{"formula": "HgCdSTe", "sg": "P3m1", "case": "neutral Hg vacancy (site 1 of 3), cell size N_atoms = 36", "xc": "r²SCAN", "average outward breathing displacement of the defect's nearest neighbours [Å]": -0.299, "largest atomic shift in the host crystal [Å]": 0.378}
{"formula": "Ag3Ti3Hf3HgMg2", "sg": "Cmm2", "xc": "PBEsol", "K0 [GPa]": 97}
{"formula": "Pd3MgCa2Sb4", "sg": "P-4m2", "case": "Cd on the Ca site, site fraction 1/8", "xc": "PBEsol", "electronic DOS in a window of about ±0.4 eV centered on the Fermi energy [states/eV per atom]": 0.365}
{"formula": "Heusler GaMnCo2", "sg": "Fm-3m", "xc": "r²SCAN", "volume per atom [Å³ per atom]": 11.4}
{"formula": "AuI", "sg": "C2/m", "case": "isolated sheet, 4-layer slab", "xc": "MS0", "EA [eV]": 3.53}
{"formula": "CoTiAs", "sg": "Pnma", "xc": "SevenNet-l3i5 (machine-learned potential)", "K0 [GPa]": 148}
{"formula": "geikielite (TiMgO3)", "case": "Au on the Mg site, site fraction 1/8", "xc": "r²SCAN", "substitutional energy [eV]": 7.94}
{"formula": "HfZrTaS6", "sg": "P312", "case": "neutral S vacancy, 27-atom cell, from the pure elements", "xc": "r2SCAN+rVV10", "remark": "doubtful: it includes the strain energy of another functional's geometry", "formation energy E_f [eV]": 3.69}